Simulation summary

HSE06 run on SrAuSi (space group P-6m2), Sn substituting for Si, 1 in 8 finished: mean density of states in a window of roughly ±0.4 eV centred on E_F = 0.443 states/eV per atom
r²SCAN run on orthorhombic ScHfPt (space group #62), nickel on the platinum site, 1 of 8 replaced finished: mean density of states in a window of roughly ±0.4 eV centred on E_F = 0.636 states/eV per atom
r²SCAN run on PtAg3 (space group Pm-3m), In substituting for Ag, 1 in 24 finished: mean density of states in a window of roughly ±0.4 eV centred on E_F = 0.239 states/eV per atom
LDA run on tetragonal Ti6Mo3WRh2 (space group #107) finished: mean density of states in a window of roughly ±0.4 eV centred on E_F = 1.015 states/eV per atom